crystal & symmetry & system & method & result \\
\hline
Si & P-1 & C substituting for Si (site 4 of 4), 1 in 32 & DFT (PBEsol) & length of lattice vector a 3.787 angstrom; b-axis lattice constant 6.199 angstrom; unit-cell parameter c 7.131 angstrom; average bond length at the dopant site (4 nearest neighbors) 1.976 angstrom; change in cell volume per atom -3.965 % \\
MgF2 & Pa-3 & O substituting for F, 1 in 16 & HSE06@PBE & calculated gap between the highest occupied and lowest unoccupied levels 4.320 eV; total magnetic moment per cell 1 μB; maximum local spin moment 0.502 μB \\